β-Si3N4(0001) with NH2 at 6.0 × 10¹⁴ cm⁻² and NH at 6.0 × 10¹⁴ cm⁻², reaction N-H* + BMe3 → N-BMe2* + CH4 (first ligand exchange), simulation cell of area 1.50 nm² / transition-state theory on RPBE//r²SCAN+rVV10 (remark: r2SCAN+rVV10 missed its lab check on barriers) / log10 of the rate of crossing the barrier in s⁻¹ (from the gas at 1 Torr, per free site, 100 °C) -22.0 / log10 of the rate of crossing the barrier in s⁻¹ (from the gas at 1 Torr, per free site, 200 °C) -17.5 / log10 of the rate of crossing the barrier in s⁻¹ (from the gas at 1 Torr, per free site, 300 °C) -14.6 / log10 of the rate of crossing the barrier in s⁻¹ (from the gas at 1 Torr, per free site, 400 °C) -12.5
H-terminated Ge(111) (one H per surface Ge atom), etch step Br2(g) → Br (on a further Ge) + Br (on a further Ge), with the surface's Ge-Ge and Ge-Ge parted, and Ge-H formed (the first reaction of Br2 near the Ge-Ge back bond of (*Ge)GeBr3), in-plane cell area of 1.25 nm² / transition-state theory on HSE06-D3(BJ)//r²SCAN+rVV10 (remark: r2SCAN+rVV10 missed its lab check on barriers; a lower path may exist; another bond may react more easily) / log10 of the rate of crossing the barrier in s⁻¹ (from the gas at 1 Torr, per free site, 25 °C) -7.0 / log10 of the rate of crossing the barrier in s⁻¹ (from the gas at 1 Torr, per free site, 250 °C) -3.2 / log10 of the rate of crossing the barrier in s⁻¹ (from the gas at 1 Torr, per free site, 600 °C) -1.1 / log10 of the rate constant of crossing the barrier in s⁻¹ (from the adsorbed state, 25 °C) -4.0 / log10 of the rate constant of crossing the barrier in s⁻¹ (from the adsorbed state, 250 °C) 2.9 / log10 of the rate constant of crossing the barrier in s⁻¹ (from the adsorbed state, 600 °C) 6.6